Calculated properties

HfMnCoPt in Pmmm, -1% biaxial strain in the (001) plane; r2SCAN; density of states within about 0.2 eV of the Fermi level: 0.401 states/eV per atom; mean Fermi velocity: 4.499 10⁵ m/s; spin polarisation near the Fermi level: -71.35 %; largest spin moment on one atom: 3.615 μB
RhCo7 in No. 225; BEEF-vdW; density of states within about 0.2 eV of the Fermi level: 1.223 states/eV per atom; spin polarisation near the Fermi level: -74.24 %; largest spin moment on one atom: 1.808 μB
ordered Mo0.5W0.5Pt2 in No. 12; PBEsol; density of states within about 0.2 eV of the Fermi level: 0.563 states/eV per atom
Pb2CrWO6 in No. 225, under uniaxial strain of -0.8% in the [110] direction; r2SCAN; density of states within about 0.2 eV of the Fermi level: 0.221 states/eV per atom; spin polarisation near the Fermi level: -99.93 %; largest spin moment on one atom: 2.577 μB; energy relative to the unstrained cell: 0.555 meV/atom; uniaxial stress, positive in tension: -1.647 GPa
ScTiGeN in No. 164; HSE06; density of states within about 0.2 eV of the Fermi level: 0.404 states/eV per atom; shear modulus (Hill average): 94.90 GPa; Young's modulus (Hill average): 234.9 GPa; elastic constant C11: 255.9 GPa; elastic constant C12: 85.67 GPa; elastic constant C13: 89.65 GPa
Hf2ReMn3 in No. 166; SCAN (remark: doubtful); density of states within about 0.2 eV of the Fermi level: 0.583 states/eV per atom; spin polarisation near the Fermi level: 31.69 %; largest spin moment on one atom: 2.064 μB
Pd7Sn3 in C2/m; optB86b-vdW; density of states within about 0.2 eV of the Fermi level: 0.406 states/eV per atom
C15 NbCo2, under uniaxial strain of +1.5% in the [001] direction; PBEsol; density of states within about 0.2 eV of the Fermi level: 1.569 states/eV per atom; energy relative to the unstrained cell: 2.392 meV/atom; uniaxial stress, positive in tension: 4.084 GPa
La4CoAg2 in C2/m, at 6 GPa; r2SCAN; density of states within about 0.2 eV of the Fermi level: 0.871 states/eV per atom
Ti2MoN3 in No. 71, external pressure of 6 GPa; LDA; density of states within about 0.2 eV of the Fermi level: 0.436 states/eV per atom
LaPdInGa2 in No. 44, +1.5% (100) biaxial strain; r2SCAN; density of states within about 0.2 eV of the Fermi level: 0.463 states/eV per atom; energy relative to the unstrained cell: 4.509 meV/atom; mean in-plane stress, positive in tension: 2.109 GPa
TaTiCo3Cu in No. 160, ε = +2.4% along [0001], all other strain components zero; r2SCAN; density of states within about 0.2 eV of the Fermi level: 1.235 states/eV per atom; energy relative to the unstrained cell: 8.661 meV/atom; uniaxial stress, positive in tension: 8.783 GPa
TaSn2 in P6422; LDA; density of states within about 0.2 eV of the Fermi level: 0.509 states/eV per atom
CdAg3 in No. 194, +0.75% (0001) biaxial strain; vdW-DF; density of states within about 0.2 eV of the Fermi level: 0.257 states/eV per atom
Mn3Fe2Ni2 in No. 44, external pressure of 15 GPa; PBEsol (remark: doubtful); density of states within about 0.2 eV of the Fermi level: 1.199 states/eV per atom; spin polarisation near the Fermi level: 3.02 %; largest spin moment on one atom: 1.539 μB
ordered ZnGa0.5Al0.5 in No. 12, (001)-plane biaxial strain: +2.4%, cell clamped out of plane; HSE06 (remark: doubtful: it relaxed to a cell whose proportions differ from the given one's by over 8%); density of states within about 0.2 eV of the Fermi level: 0.300 states/eV per atom; mean Fermi velocity: 13.80 10⁵ m/s; energy relative to the unstrained cell: 10.08 meV/atom; mean in-plane stress, positive in tension: 3.650 GPa
Sc3AuGa3Ge2 in No. 189, with the lattice vectors of Sc3NiGa3Ge2; SG4; density of states within about 0.2 eV of the Fermi level: 0.530 states/eV per atom
NiPtAl2 in No. 123, under +4.5% shear between [100] and [001]; rSCAN; density of states within about 0.2 eV of the Fermi level: 0.399 states/eV per atom; mean Fermi velocity: 6.887 10⁵ m/s; energy relative to the unstrained cell: 9.085 meV/atom; shear stress: 4.900 GPa
Cr2PdTe6 in P-31m, at 4 GPa; OFR2; density of states within about 0.2 eV of the Fermi level: 0.395 states/eV per atom; spin polarisation near the Fermi level: 33.46 %; largest spin moment on one atom: 2.771 μB
B1 yttrium monoselenide; rSCAN; density of states within about 0.2 eV of the Fermi level: 0.490 states/eV per atom; mean Fermi velocity: 8.581 10⁵ m/s
Lu3Ru2Al in No. 123, (001)-plane biaxial strain: -3.6%, cell clamped out of plane; mBEEF; density of states within about 0.2 eV of the Fermi level: 0.495 states/eV per atom
MnFe3PtNi in Pmm2, at 5 GPa; SOGGA (remark: doubtful); density of states within about 0.2 eV of the Fermi level: 0.945 states/eV per atom; spin polarisation near the Fermi level: -13.33 %; largest spin moment on one atom: 2.560 μB
Y2Ir2Co in No. 71, external pressure of 10 GPa; N12; density of states within about 0.2 eV of the Fermi level: 0.985 states/eV per atom; spin polarisation near the Fermi level: -42.33 %; largest spin moment on one atom: 0.751 μB
NiO in Fm-3m, +1.6% biaxial strain in the (001) plane; revTPSS (remark: not the ground state); density of states within about 0.2 eV of the Fermi level: 0.186 states/eV per atom; mean Fermi velocity: 2.293 10⁵ m/s; spin polarisation near the Fermi level: 29.02 %; largest spin moment on one atom: 1.634 μB; energy relative to the unstrained cell: 5.228 meV/atom; mean in-plane stress, positive in tension: 5.934 GPa [experiment: unstrained NiO (rock salt, Fm-3m): ordered moment 2 μB (for Ni)]
KPrO2 in R-3m; LDA; density of states within about 0.2 eV of the Fermi level: 2.112 states/eV per atom; mean Fermi velocity: 0.429 10⁵ m/s; spin polarisation near the Fermi level: 100 %; largest spin moment on one atom: 1.938 μB
Hf3Nb2C3N2 in No. 139; AM05; density of states within about 0.2 eV of the Fermi level: 0.327 states/eV per atom
ScTaCoSi2 in No. 12, external pressure of 8 GPa; r2SCAN+rVV10; density of states within about 0.2 eV of the Fermi level: 0.592 states/eV per atom
MgTaCo4Ga2 in No. 123; revTPSS; density of states within about 0.2 eV of the Fermi level: 0.525 states/eV per atom; spin polarisation near the Fermi level: 66.95 %; largest spin moment on one atom: 0.390 μB
Zr2TiZn3 in P4/mmm; PBEsol; density of states within about 0.2 eV of the Fermi level: 0.335 states/eV per atom; shear modulus (Hill average): 51.62 GPa; Young's modulus (Hill average): 135.5 GPa; elastic constant C11: 152.4 GPa; elastic constant C12: 101.0 GPa; elastic constant C13: 106.6 GPa
Fe4CoAl2 in No. 166; v2-sregTM; density of states within about 0.2 eV of the Fermi level: 0.727 states/eV per atom; spin polarisation near the Fermi level: -17.06 %; largest spin moment on one atom: 2.167 μB
ErPt2Zn3 in P6/mmm; PBEsol+SOC (remark: doubtful); density of states within about 0.2 eV of the Fermi level: 1.343 states/eV per atom
Ir2Co2PtAl5 in C2/m; PBEsol; density of states within about 0.2 eV of the Fermi level: 0.324 states/eV per atom